Simulation summary

At the r²SCAN+rVV10 level, the reaction Si-O + HCl → Si-Cl + H-O of one molecule with one Si-O bond in standard-density a-SiO2 network prepared by the bond-switch technique (at one 1.64 Å bond picked for a low transition state, with the attacked Si bonded to 4 O, and the leaving O to 2 Si at an angle of 113° to the bond) (remark: barely checked against measurements; the glass is a bond-switching model; probably about 0.2 eV too low, to judge by coupled cluster on molecules) shows a ΔE‡ (relative to the separated gas molecule and glass) of 0.70 eV and a barrier height from the molecule's lowest-energy configuration adjacent to the bond of 1.02 eV.